Sc4SiTe2S [P2/m]; r2SCAN meta-GGA; shear modulus: 51.6 GPa; Young's modulus: 127 GPa; Poisson ratio: 0.23; density: 4.63 g/cm³; hydrostatic bulk modulus: 77.4 GPa; universal anisotropy index: 0.44
Y2Pt2O7 [Fd-3m]; r2SCAN meta-GGA; shear modulus: 103 GPa; Young's modulus: 266 GPa; Poisson ratio: 0.29; density: 8.55 g/cm³; hydrostatic bulk modulus: 212 GPa; universal anisotropy index: 0.04
LaAu(CO3)2 [C2/c]; r2SCAN meta-GGA; shear modulus: 20.3 GPa; Young's modulus: 55.7 GPa; Poisson ratio: 0.37; density: 5.24 g/cm³; hydrostatic bulk modulus: 66.5 GPa; universal anisotropy index: 21
Hf2Sb3Te [Cm]; r2SCAN+rVV10; shear modulus: 51.2 GPa; Young's modulus: 128 GPa; Poisson ratio: 0.25; density: 9.58 g/cm³; hydrostatic bulk modulus: 83.6 GPa; universal anisotropy index: 0.65
BaSr3Au [Pm-3m]; r2SCAN meta-GGA; shear modulus: 10.2 GPa; Young's modulus: 25.8 GPa; Poisson ratio: 0.27; density: 4.05 g/cm³; hydrostatic bulk modulus: 18.6 GPa; universal anisotropy index: 0.08
NdMoBO6 [P21/c]; r2SCAN meta-GGA; shear modulus: 39.7 GPa; Young's modulus: 103 GPa; Poisson ratio: 0.30; density: 5.13 g/cm³; hydrostatic bulk modulus: 79.3 GPa; universal anisotropy index: 1.0
Ba2Fe7O18 [P-1]; r2SCAN+U; shear modulus: 63.9 GPa; Young's modulus: 163 GPa; Poisson ratio: 0.28; density: 5.33 g/cm³; hydrostatic bulk modulus: 121 GPa; universal anisotropy index: 0.40
MgNb2Co3Sb3 [Cc]; r2SCAN meta-GGA; shear modulus: 85.8 GPa; Young's modulus: 215 GPa; Poisson ratio: 0.25; density: 7.95 g/cm³; hydrostatic bulk modulus: 146 GPa; universal anisotropy index: 0.08
HfTi2Mo [Immm]; r2SCAN meta-GGA; shear modulus: 59.2 GPa; Young's modulus: 154 GPa; Poisson ratio: 0.30; density: 8.57 g/cm³; hydrostatic bulk modulus: 131 GPa; universal anisotropy index: 0.05
Al2SiS [I-42d]; r2SCAN meta-GGA; shear modulus: 38.4 GPa; Young's modulus: 97.7 GPa; Poisson ratio: 0.27; density: 2.19 g/cm³; hydrostatic bulk modulus: 71.5 GPa; universal anisotropy index: 0.62
V2O(BO3) [P21/c]; r2SCAN+U; shear modulus: 65.4 GPa; Young's modulus: 174 GPa; Poisson ratio: 0.33; density: 4.29 g/cm³; hydrostatic bulk modulus: 165 GPa; universal anisotropy index: 0.94
SrNiSi2 [R-3m]; r2SCAN meta-GGA; shear modulus: 52.9 GPa; Young's modulus: 132 GPa; Poisson ratio: 0.25; density: 4.44 g/cm³; hydrostatic bulk modulus: 84.6 GPa; universal anisotropy index: 1.3
Hf2AgGa3 [Cm]; r2SCAN meta-GGA; shear modulus: 51.7 GPa; Young's modulus: 136 GPa; Poisson ratio: 0.32; density: 10.7 g/cm³; hydrostatic bulk modulus: 124 GPa; universal anisotropy index: 2.2
BaCu2GaGe [P4/nmm]; r2SCAN meta-GGA; shear modulus: 28.6 GPa; Young's modulus: 74.5 GPa; Poisson ratio: 0.30; density: 6.72 g/cm³; hydrostatic bulk modulus: 61.9 GPa; universal anisotropy index: 1.3
MgMnNi4 [F-43m]; r2SCAN meta-GGA; shear modulus: 77.4 GPa; Young's modulus: 198 GPa; Poisson ratio: 0.28; density: 7.01 g/cm³; hydrostatic bulk modulus: 151 GPa; universal anisotropy index: 0.17
Sr2AuN [Cmcm]; r2SCAN meta-GGA; shear modulus: 24.9 GPa; Young's modulus: 64.5 GPa; Poisson ratio: 0.29; density: 6.83 g/cm³; hydrostatic bulk modulus: 51.6 GPa; universal anisotropy index: 0.25
La2AuO4 [Cmce]; r2SCAN meta-GGA; shear modulus: 27.3 GPa; Young's modulus: 76.3 GPa; Poisson ratio: 0.40; density: 8.14 g/cm³; hydrostatic bulk modulus: 117 GPa; universal anisotropy index: 6.2
CsAuTe [Pmma]; r2SCAN+rVV10; shear modulus: 7.3 GPa; Young's modulus: 19.2 GPa; Poisson ratio: 0.31; density: 6.51 g/cm³; hydrostatic bulk modulus: 16.8 GPa; universal anisotropy index: 1.1
BaMoO3 [C2221]; r2SCAN+U; shear modulus: 47.9 GPa; Young's modulus: 124 GPa; Poisson ratio: 0.29; density: 6.48 g/cm³; hydrostatic bulk modulus: 95.7 GPa; universal anisotropy index: 0.24 [measured: BaMoO3 (cubic perovskite, Pm-3m): shear modulus = 94 GPa; BaMoO3 (perovskite type, Pm-3m): density = 7.079 g/cm³ (X-ray cell volume)]
C5H10N7NaO2 [P-1]; r2SCAN+rVV10; shear modulus: 9.7 GPa; Young's modulus: 25.4 GPa; Poisson ratio: 0.31; density: 1.63 g/cm³; hydrostatic bulk modulus: 19.5 GPa; universal anisotropy index: 2.1
PrNb3O9 [P21/c]; r2SCAN meta-GGA; shear modulus: 75.2 GPa; Young's modulus: 189 GPa; Poisson ratio: 0.26; density: 5.53 g/cm³; hydrostatic bulk modulus: 130 GPa; universal anisotropy index: 0.31
Sc4SnSbN [Cmcm]; r2SCAN meta-GGA; shear modulus: 49.1 GPa; Young's modulus: 125 GPa; Poisson ratio: 0.27; density: 5.08 g/cm³; hydrostatic bulk modulus: 91.6 GPa; universal anisotropy index: 0.97
CaMnO2 [R-3m]; r2SCAN+U; shear modulus: 66.5 GPa; Young's modulus: 172 GPa; Poisson ratio: 0.29; density: 4.30 g/cm³; hydrostatic bulk modulus: 136 GPa; universal anisotropy index: 0.29
Hf3Zr2Fe2 [C2/m]; r2SCAN meta-GGA; shear modulus: 46.1 GPa; Young's modulus: 122 GPa; Poisson ratio: 0.32; density: 10.3 g/cm³; hydrostatic bulk modulus: 110 GPa; universal anisotropy index: 0.36